Benchmark for TlSe-type KInS2 (I4/mcm)

### Lattice constant a
| source | value | notes |
|---|---|---|
| HSE06 | 7.875 Å | calculated |
| r2SCAN | 7.812 Å | calculated |
| expt. | 7.769 Å | TlSe type, 298 K |

### Lattice constant c
| source | value | notes |
|---|---|---|
| r2SCAN | 6.718 Å | calculated |
| HSE06 | 6.729 Å | calculated |
| expt. | 6.672 Å | TlSe type, normal conditions |